Calculated properties

compound, space group, system, theory, remark, result
reaction MoF5* + SiH3* → MoF4* + SiH3F* on Si-terminated hexagonal MoSi2(10-11), -, -, RPBE//rev-vdW-DF2, this method puts whole depositions too far uphill; the surface itself rearranges, "energy change of the surface reaction, each species adsorbed on its own -0.20 eV"
amorphous In-Ga-Zn oxide (In:Ga:Zn = 2:3:1), -, "O atom (bonded to 1 In and 2 Ga at 1.81 to 2.19 Å), defect-free, quenched sample 1", r2SCAN, such values missed their lab check; a learned potential made the glass, C_Q (e²qQ/h) of ¹⁷O 5.62 MHz; EFG asymmetry parameter η 0.72
gaseous CBr3I, -, name: tribromoiodomethane, ωB97M-V//ωB97X-D3(BJ), the ion is at best metastable, cation relaxation energy (E_rearranged − E_neutral geometry) -0.26 eV
the gas-phase reaction B(GeH3)Cl2 → BCl2 + GeH3, -, -, a collision-limit estimate on ωB97M-V//PBE0-D3(BJ), not checked against measurements, "maximum possible log10 k∞ at 200 °C, k∞ in s⁻¹ -19.8; maximum possible log10 k∞ at 300 °C, k∞ in s⁻¹ -13.3; maximum possible log10 k∞ at 400 °C, k∞ in s⁻¹ -8.7"
"gadolinium and niobium co-doped tetragonal-phase HfO2 (P42/nmc), at 3.12% and 3.12% of cation sites, respectively", -, "cell and ions relaxed to zero stress, single Hf30GdNbO64 SQS cell", HSE06 on r²SCAN+rVV10 geometries, the same calculation in r2SCAN+rVV10 missed its lab check, relative energy (polar Pca2_1 phase = 0) 62.4 meV per formula unit
RhLaAs, I41md, after r2SCAN structural relaxation, LAK + Boltzmann transport with a constant mean free path, the same calculation in r2SCAN missed its lab check, apparent Hall density at T = 295 K based on the magnitude of the average R_H 1.98 ×10²² cm⁻³; Hall mobility μ_H at 295 K per nanometer of mean free path 1.44 cm2/V·s
CH3CH(CH3)NCHCH3* → CH3CH(CH3)NCCH3* + H* on Ni/Si-terminated NiSi(111), -, -, rev-vdW-DF2, not checked against measurements, "energy change of the surface reaction, each species adsorbed on its own -0.08 eV"
reaction Ru(PhEt)(chd)* → Ru(PhEt)* + chd* on Ru(0001) precovered with 5.0 H per nm², -, "1.59 nm² cell, PhEt: ethylbenzene, chd: 1,3-cyclohexadiene", harmonic transition-state theory on rev-vdW-DF2, "this method missed its lab check on clean surfaces' barriers; the search may have missed a lower arrangement of the layer; no saddle, and the path may rise further; may be too fast, as any rise to the separated fragments isn't counted", "log10 of the forward rate constant in s⁻¹ at 200 °C -19.1; log10 of the forward rate constant in s⁻¹ at 300 °C -13.6; log10 of the forward rate constant in s⁻¹ at 400 °C -9.7; log10 of the reactive uptake coefficient at 300 °C, excluding site blocking by the layer -15.2"
α-cristobalite SiO2(101) surface with 4.9 Si-CH3 groups per nm², -, "F atom (in FXe; bonded to Xe) of reacted XeF2 (split into CH3FXe (with CH3 from the slab, with no bond to the surface) and F (on Si)), adsorbed at an areal density of 0.61/nm²", r²SCAN ΔSCF on r²SCAN+rVV10 geometries, not checked against measurements; other products may be lower, F 1s core-level shift with respect to Xe-bound F in gaseous XeF2 -4.23 eV; initial-state contribution to the F 1s core-level shift relative to F bonded to Xe in gas-phase XeF2 -3.22 eV; final-state term of ΔBE(F 1s) vs. gas-phase XeF2 (reference F bonded to Xe) -1.01 eV
reaction Al(C2H5)(Cp)* → Al(Cp)* + C2H5* on Al-terminated γ-TiAl(110), -, -, r²SCAN+rVV10//rev-vdW-DF2, this method puts whole depositions too far uphill; the slab's lower magnetic state isn't used, "energy change of the surface reaction, each species adsorbed on its own -0.03 eV"
O2_i molecule in a-In-Ga-Zn-O at an In:Ga:Zn atomic ratio of 4:1:1, -, "at a void-edge site hosting molecular O2 (S = 1) at q = 0, one O coordinated to In at 2.59 Å and the other to no metal", DD-PBE0, "a learned potential made the glass; not checked against measurements, and a related check on crystals missed; one site in one model", correlation energy U 0.64 eV
WF6 on a fluorinated β-Ga2O3(010) slab with 2.9 terminal and 8.7 bridging F per square nanometre, -, "molecular adsorption, coverage 0.73 nm⁻²", ωB97M-V//r²SCAN+rVV10, "not checked against measurements; the surface is metastable, as it has a lower form", adsorption energy E_ads (negative = exothermic) -1.02 eV
"β-Si3N4(0001), surface coverage 6.0 NH2 nm⁻² and 6.0 NH nm⁻²", -, "reaction N-H* + SiMe3(NC4H8) → N-SiMe3* + pyrrolidine (first ligand exchange), 1.50 nm² supercell", ωB97M-V//r²SCAN+rVV10, not checked against measurements, "adsorption energy prior to reaction, negative for binding -0.70 eV; energy of the separated products relative to the separated reactants -0.32 eV; reaction energy to the adsorbed product state, referenced to the separated reactants, before desorption -0.76 eV; desorption energy E_des (gaseous product) 0.44 eV"
Cd2Hg, I4/mmm, after r2SCAN structural relaxation, HSE06, -, average Fermi velocity 15.4 ×10⁵ m/s
perovskite-structured BaTiO3, -, "P4mm film in (001) orientation, strained -3% along both in-plane directions, a ≤ b in the pseudocubic basis", PBEsol on r²SCAN+rVV10 geometries, not checked against measurements, site-averaged aa component of the Ba Born effective charge tensor 2.76 e; mean Born charge of barium in the b direction 2.76 e; site-averaged BEC of Ba along c 2.92 e; site-averaged aa component of the Ti Born effective charge tensor 6.92 e; mean Born charge of titanium in the b direction 6.92 e; site-averaged BEC of Ti along c 4.80 e
gas-phase reaction SeMe(NiPr2) → SeMe + NiPr2, -, -, a collision-limit estimate on ωB97M-V//PBE0-D3(BJ), not checked against measurements, "maximum possible log10 k∞ at 200 °C, k∞ in s⁻¹ -1.6; maximum possible log10 k∞ at 300 °C, k∞ in s⁻¹ 2.0; maximum possible log10 k∞ at 400 °C, k∞ in s⁻¹ 4.6"
bilayer of α-In2Se3-type In2S3 (fourfold side down) on α-In2Se3-type In2S3 (fourfold side up) midway between AcBbA BcCaB and AcBbA CaAbC stacking, -, "notation starts at the bottom, capitals mark anions, charge added by symmetric dual gating, carriers thermalized at 300 K, structure kept fixed", LDA, not checked against measurements, electronic free energy relative to AcBbA BcCaB stacking with 3×10¹³ holes per cm² 20.17 meV per unit cell; electronic free energy relative to AcBbA BcCaB stacking with 1×10¹³ holes per cm² 20.53 meV per unit cell; electronic free energy relative to AcBbA BcCaB stacking with 0.3×10¹³ holes per cm² 20.57 meV per unit cell; electronic free energy relative to AcBbA BcCaB stacking with no carriers 20.57 meV per unit cell; electronic free energy relative to AcBbA BcCaB stacking with 0.3×10¹³ electrons per cm² 20.57 meV per unit cell; electronic free energy relative to AcBbA BcCaB stacking with 1×10¹³ electrons per cm² 20.53 meV per unit cell
amorphous GaZnO_x (Ga/Zn = 1/1), -, "Zn atom (bonded to 4 O at 1.96 to 2.10 Å), defect-free quenched configuration #2", HSE06 on r²SCAN geometries, such values missed their lab check; a learned potential made the glass, C_Q(⁶⁷Zn) 16.0 MHz
"Al2O3(0001) (α phase, clean surface)", -, "surface Al atom (bonded to 3 O, and to F of the adsorbate; 0.3 Å above the adsorbate-free surface's top heavy atom) beside intact adsorbed MoF6, adsorbed at an areal density of 0.73/nm²", r²SCAN ΔSCF on r²SCAN+rVV10 geometries, "its lab check passed, but had no case like this; partly dissociated, with a bond stretched by over 18%; its calibration, in a metal, may not carry over; at best metastable, as a reacted form is lower; a bond of the surface opens", "Al 2p3/2 binding energy (referenced to the vacuum level of the adsorbate-free surface, calibrated to one measured line) 78.66 eV"
amorphous InGaO_x (In/Ga = 1/5), -, "Ga atom (bonded to 5 O; 3.50 Å from the defect) at interstitial H (charge -1; as H on metal; nearest metals Ga at 1.7 Å, Ga at 1.8 Å, Ga at 2.3 Å, Ga at 2.8 Å and In at 3.3 Å)", HSE06 on r²SCAN geometries, such values missed their lab check; a learned potential made the glass; usually not the lowest form at this charge, ⁷¹Ga C_Q 8.5 MHz
the reaction cyclo[C(CH3)CH2CH2CHCH]* → MeCpH* + H* on Sc/Si-terminated ScSi(010) (axes c < a < b), -, MeCpH: 1-methylcyclopentadiene, RPBE//rev-vdW-DF2, "the program warned about an electronic state; the barrier may be too low, as DFT didn't follow the whole path", transition-state energy relative to the adsorbed reactant 1.06 eV
low-density a-InGaZnO4 (ρ = 5.24 g/cm³), -, "Zn atom (neighbours O at 1.96, 1.99, 2.03 and 2.05 Å; nearest metal In at 3.16 Å; 2.34 Å from the defect) at an O vacancy (charge +2; the missing O was bonded to 2 In and 2 Zn; nearest metals Zn at 2.3 Å, In at 2.5 Å, Zn at 3.1 Å, Ga at 3.3 Å and In at 3.3 Å)", LAK ΔSCF on r²SCAN geometries, "not checked against measurements; a learned potential made the glass; without the cell's charged background, about 0.2 eV higher per unit of positive charge", Zn 2p BE shift vs. mean Zn BE of the defect-free film 0.68 eV
SiCl4 on the clean bixbyite Y2O3(111) surface, -, "coverage 0.52 per nm², reacted: split into SiCl3 (on O) and Cl (on Y), 1 Si-Cl bond opened", ωB97M-V//r²SCAN+rVV10, not checked against measurements; other products may be lower, "reactive chemisorption energy, gas-phase reference (negative = exothermic) -4.31 eV"
interstitial H near the interface of Al2O3 on GaN(0001), -, "3.7 Å into the amorphous Al2O3 from interface 1, the Ga face, (0001), of GaN against Al2O3, bonded to 1 O at charge +1, bonded to 2 Al at charge -1", TASK, one site in one model; its depth differs with its charge; the same calculation in HSE06 missed its lab check, "effective electron correlation energy, U_eff, of the defect in charge state 0 -4.09 eV"